crystal, case, method, remark, quadrupole coupling C_Q of ¹⁷O [MHz]
non-crystalline InGaZnO₄, "O atom (bonded to 1 Ga and 2 Zn; 2.69 Å from the defect) at interstitial H (charge -1; as a hydroxyl; nearest metals Zn at 2.6 Å, Zn at 2.7 Å, In at 2.7 Å, In at 2.9 Å and Zn at 3.4 Å)", LAK on r2SCAN geometries, "such values missed their lab check; a learned potential made the glass; it may ionize in a larger cell; metals trap two of the electrons, and in HSE06 such forms are almost never as stable as charge +1", 3.70